Compound & Space group & Case & Functional & Mean atomic volume [Å³ per atom] \\
\hline
MgZn$_{2}$S$_{3}$ & I$\bar{4}$m2, #119 & at a pressure of 2 GPa & vdW-DF3-opt1 & 20 \\
CaPdLiZn & R3m & - & DFT-r2SCAN & 20 \\